[r²SCAN] YRu4Sn6 (I-42m), neutral Y monovacancy (V(Y)): change of the net moment by a vacancy = 0.00 μB
[r²SCAN+rVV10] Nd2Ag2InSn (P3m1) (remark: 4f moments left out): net magnetic moment = 0.0 μB per atom
[r²SCAN] ZrNiZn4 (Pmma): bulk modulus = 123 GPa
[r²SCAN] RbZr4S8 (R-3m): volume = 30 Å³ per atom
[r²SCAN+rVV10] ordered Cd0.25Zn0.75Te (I-42m), (110) surface: surface energy = 0.4 J/m²
[HSE06] RbAlSiO4 (Pna21): theoretical band gap = 6.2 eV
[HSE06] ordered Hf0.5Zr0.5O2 (P21/c): theoretical least direct gap = 5.39 eV
[TASK] BaTiSi3O9 (P-6c2): theoretical excess of the least direct gap over the band gap in TASK = 0.02 eV
[r²SCAN] WMo7 (R-3m), (0001) surface: surface energy = 3.2 J/m²
[r²SCAN+D4] SbTe2 (P21/m): net magnetic moment = 0.0 μB per atom
[r²SCAN] GdCo3B2 (P6/mmm): bulk modulus = 203 GPa
[r²SCAN+U] Rb4Mn3F10 (I4/mmm): largest atomic moment = 4.26 μB, magnetisation = 0.00 T, lead of parallel spins over the best other order = -26 meV per magnetic atom
[r²SCAN+rVV10, averaged at 300 K] BeGeAs2 (I-42d): mean hole mass = 0.32 mₑ
[r²SCAN] ScGa(BO3)2 (R-3): volume = 9 Å³ per atom
[r²SCAN] Pr2ZnBi4 (P-4m2), (001) surface (remark: on the Pr side of (001), next to Pr): energy of H2's fragments side by side in r2SCAN = 0.63 eV
[r²SCAN] Ca2GaSbN4 (Pmn21): depth of the self-trapped hole's level = 0.83 eV, hole self-trapping energy = 0.30 eV
[HSE06] La8Ti8Sb7PO48 (P312): theoretical band gap with spin-orbit coupling = 4.57 eV, density = 5.45 g/cm³, energy above competing phases = 36 meV/atom
[HSE06] Ca3Al2O6 (P1): theoretical least direct gap = 5.75 eV
[r²SCAN+rVV10] Na3MoCl6 (P-31c): density = 2.59 g/cm³, energy above competing phases = 6 meV/atom, cohesive energy = 3.52 eV/atom
[r²SCAN+rVV10] PrH2I (R-3m) (remark: 4f moments left out): net magnetic moment = 0.0 μB per atom
[HSE06] AlGeSe3 (P-31m): theoretical least direct gap = 2.52 eV, theoretical band gap with spin-orbit coupling = 2.07 eV
[r²SCAN] pyrochlore Pb2Ta2O7: theoretical band gap = 1.9 eV
[r²SCAN] UZrN2 (R-3m): volume = 13 Å³ per atom
[r²SCAN+U] CrVO3 (R3c): volume = 10 Å³ per atom
[the study of a defect (r²SCAN, against HSE06's band edges)] In2AlP3 (I-4m2), Mg-for-In substitution (Mg(In)): defect's formation energy in mid-gap, under the growth that favours it = 0.29 eV, defect's formation energy in mid-gap on its cheapest site, under the growth that favours it = 0.29 eV
[HSE06, as a correction to r²SCAN+rVV10] ordered MgTe0.75S0.25 (I-42m), (110) surface (remark: from the mean of two faces 0.5 eV apart): ionisation energy by HSE06 = 6.38 eV, electron affinity by HSE06 at the most stable face = 3.23 eV
[r²SCAN+rVV10] As2Te2S (P21/c), neutral S monovacancy (V(S)), S-rich growth conditions: formation energy = 1.0 eV
[r²SCAN] Ba7Sb3O2 (I4/mmm): density = 5.42 g/cm³, energy above competing phases = 27 meV/atom, cohesive energy = 4.06 eV/atom, states at Fermi level = 0.40 per eV per atom
[r²SCAN] ZrNb3N4 (P-6m2): volume = 11 Å³ per atom
[the study of a defect (r²SCAN, against HSE06's band edges)] NdIO5 (C2/c), F-for-O substitution (F(O)): defect's formation energy in mid-gap, under the growth that favours it = 0.66 eV
[r²SCAN] Pd3Te2 (Cmcm), (130) surface: work function = 4.8 eV
[r²SCAN+rVV10] Cd2ZnSe2S (Cmc21), interstitial Mn atom (Mn(i)) (remark: may include the filling of a band, with the framework broken): binding energy of one added Mn atom = -2.16 eV